transition-state theory on r²SCAN+rVV10 run on model SiOCH: methylated a-SiO₂, 2.8 Si-CH₃ nm⁻², 1.4 OH nm⁻², (1,3-cyclohexadiene)(p-cymene)ruthenium adsorbed on a full inhibitor layer of bis(dimethylamino)dimethylsilane (bound by SiMe2(NMe2)2 + H* → SiC4H12N* + C2H7N; 0.7 per nm²), surface cell area 1.45 nm², p = 10 Pa (remark: not checked against measurements; one patch of a glass that a learned potential made; the slab may have a lower form; with estimated vibrations) finished: log10 of the equilibrium fractional coverage by the intact molecule, ignoring reactions (250 °C) = -7.9
transition-state theory on HSE06-D3(BJ)//r²SCAN+rVV10 run on β-Si₃N₄(0001) surface terminated with 6.0 OH nm⁻² and 6.0 NH nm⁻², tricarbonyl(cycloheptatriene)molybdenum adsorbed, surface cell area 1.50 nm², p = 10 Pa (remark: not checked against measurements; the slab has a lower form) finished: log10 of the equilibrium fractional coverage by the intact molecule, ignoring reactions (250 °C) = -7.1
transition-state theory on r²SCAN+rVV10 run on clean W(110), tetrakis(dimethylamido)hafnium adsorbed, surface cell area 1.13 nm², p = 10 Pa finished: log10 of the equilibrium fractional coverage by the intact molecule, ignoring reactions (250 °C) = 0.0